Task: estimate the MACE-MPA-0 (machine-learned potential) result for the Ge_Bi defect (site 2 of 2) in rhombohedral SrBi2ZrO6 [R3, No. 146] (substituted fraction x = 1/8).
Answer: substitution energy E_sub 0.10 eV

Q: What does r²SCAN give for vanadium at the molybdenum position in cubic Nb3Mo [Fm-3m, No. 225] (substituted fraction x = 1/8)?
A: The substitution energy E_sub is 0.43 eV.

Q: What does DFT-LDA give for the O_F defect (2-fold site) in monoclinic PdAgF4 [C2/c, No. 15] (substituted fraction x = 1/16) (remark: doubtful: it includes the strain energy of another functional's geometry)?
A: The substitution energy E_sub is 1.15 eV.

Q: What does HSE give for S substituting for P in Ga4NPAs2 [Pmm2] (1 in 4)?
A: The substitution energy E_sub is -0.07 eV.

Q: What does r²SCAN give for the Ru_Ir defect in cubic Y4IrIn [F-43m, No. 216] (substituted fraction x = 1/4)?
A: The substitution energy E_sub is 1.29 eV.

Q: What does PET-OMAD-S (machine-learned potential) give for N substituting for B in Mg2TiIr5B2 [P4/mbm] (1 in 8)?
A: The substitution energy E_sub is 3.50 eV.

Task: estimate the BLYP+D3 result for the Pb_Si defect in rhombohedral RbAu3Si [R3, No. 146] (substituted fraction x = 1/7) (remark: doubtful: it includes the strain energy of another functional's geometry).
Answer: substitution energy E_sub 1.51 eV

Q: What does PET-OMAD-S (machine-learned potential) give for the Li_Cu defect (site 3 of 3) in orthorhombic ordered YCu2Sn0.5Ge1.5 [C222, No. 21] (substituted fraction x = 1/12)?
A: The substitution energy E_sub is -0.03 eV.

Task: estimate the AM05 result for the Ge_Ga defect in hexagonal Hf3Ta2Ga3 [P63/mcm, No. 193] (substituted fraction x = 1/12) (remark: doubtful: it includes the strain energy of another functional's geometry).
Answer: substitution energy E_sub -0.78 eV

Task: estimate the GGA-PBEsol result for the Cd_Ga defect in orthorhombic Sr2Ni9Ga [Cmmm, No. 65] (substituted fraction x = 1/4).
Answer: substitution energy E_sub 1.24 eV

Task: estimate the HSE result for O substituting for S in Zn4S2SeTe [P-4m2] (1 in 8).
Answer: substitution energy E_sub -0.08 eV

Task: estimate the BLYP result for the Al_Ge defect (site 3 of 3) in monoclinic SnGe5Te6 [Pm, No. 6] (substituted fraction x = 1/10) (remark: doubtful: it includes the strain energy of another functional's geometry).
Answer: substitution energy E_sub -0.16 eV

Task: estimate the r²SCAN result for Ga substituting for Sb (6-fold site) in Sb4Te3 [R-3m] (1 in 16).
Answer: substitution energy E_sub -0.19 eV

Q: What does BEEF-vdW give for Hg substituting for Al in Ti3ZnAl [C2/c] (1 in 6) (remark: doubtful: it includes the strain energy of another functional's geometry)?
A: The substitution energy E_sub is 1.09 eV.

Task: estimate the HSE result for N substituting for O (site 11 of 14) in La2Si2O7 [P1] (1 in 28).
Answer: substitution energy E_sub 5.58 eV

Q: What does SevenNet-l3i5 (machine-learned potential) give for the Au_Y defect in triclinic Y2C3N6 [P-1, No. 2] (substituted fraction x = 1/6)?
A: The substitution energy E_sub is 8.55 eV.

Task: estimate the r²SCAN result for the Br_Se defect (next to 4 Ca and 1 Sn) in orthorhombic Ca2SnSe4 [Pbam, No. 55] (substituted fraction x = 1/16).
Answer: substitution energy E_sub -0.63 eV

Task: estimate the GGA-PBEsol result for the Se_In defect in cubic indium disilicate [Fd-3m, No. 227] (substituted fraction x = 1/8) (remark: doubtful: the cell isn't fully relaxed).
Answer: substitution energy E_sub 4.65 eV

Task: estimate the r²SCAN+D3(BJ)+SOC result for the W_Ta defect (8-fold site) in hexagonal Ta4Al3 [P6/mmm, No. 191] (substituted fraction x = 1/16) (remark: doubtful: it includes the strain energy of another functional's geometry).
Answer: substitution energy E_sub 0.50 eV

Q: What does DFT-LDA give for the Te_Se defect (next to 6 La) in tetragonal La4YSe5 [I4/mmm, No. 139] (substituted fraction x = 1/25) (remark: doubtful: it includes the strain energy of another functional's geometry)?
A: The substitution energy E_sub is 1.12 eV.

Task: estimate the PET-MAD-S 1.6 (machine-learned potential) result for the Sb_Se defect (next to 3 Cd and 1 Hg) in monoclinic Cd4Hg3S5Se2 [Cm, No. 8] (substituted fraction x = 1/6).
Answer: substitution energy E_sub 2.10 eV

Task: estimate the r²SCAN result for the Cu_Nb defect in A15 Nb3Ir (substituted fraction x = 1/24) (remark: doubtful).
Answer: substitution energy E_sub 1.39 eV

Task: estimate the r²SCAN+D3(BJ) result for the Ge_N defect (6-fold site) in trigonal ZnHfN2 [P3m1, No. 156] (substituted fraction x = 1/18) (remark: doubtful: it includes the strain energy of another functional's geometry).
Answer: substitution energy E_sub 4.65 eV

Q: What does r²SCAN give for the As_O defect in rhombohedral ScAl2CNO [R-3m, No. 166] (substituted fraction x = 1/8)?
A: The substitution energy E_sub is 8.37 eV.